{"formula": "orthorhombic ordered SnS0.5Se1.5", "sg": "Pmn21", "xc": "rVV10", "E_form [eV/atom]": -0.34}
{"formula": "Ti3Mo4", "sg": "R-3m", "xc": "SCAN", "remark": "doubtful: it includes the strain energy of another functional's geometry", "E_form [eV/atom]": -0.13}
{"formula": "BaSrAg2Sb2", "sg": "P-3m1", "xc": "PET-OMAD-S (machine-learned potential)", "E_form [eV/atom]": -0.76}
{"formula": "In2Al3AsBi4", "sg": "R3m", "xc": "LDA", "remark": "doubtful: it includes the strain energy of another functional's geometry", "E_form [eV/atom]": 0.06}
{"formula": "cubic Sn3TaC", "sg": "Pm-3m", "xc": "r2SCAN+D3(BJ)+SOC", "E_form [eV/atom]": 1.28}
{"formula": "monoclinic CsLiCdO2", "sg": "C2/m", "xc": "LDA", "remark": "doubtful: it includes the strain energy of another functional's geometry", "E_form [eV/atom]": -1.56}
{"formula": "BaSr2AlO", "sg": "P4/mmm", "xc": "optB86b-vdW", "E_form [eV/atom]": -1.25}
{"formula": "Ba2SrAl2AsP3", "sg": "Cm", "xc": "HSE06", "E_form [eV/atom]": -1.09}
{"formula": "cubic Cs2MgSnCl6", "sg": "Fm-3m", "xc": "PBEsol", "E_form [eV/atom]": -1.76}
{"formula": "rhombohedral ordered CoPSe0.75S0.25", "sg": "R3", "xc": "PET-OMat-S+D3(BJ) (machine-learned potential)", "E_form [eV/atom]": -0.58}
{"formula": "Ir2AsPO8", "sg": "Imm2", "xc": "HSE06", "remark": "doubtful: it includes the strain energy of another functional's geometry", "E_form [eV/atom]": -1.12}
{"formula": "orthorhombic W2MoAl", "sg": "Ama2", "xc": "PBEsol", "E_form [eV/atom]": -0.13}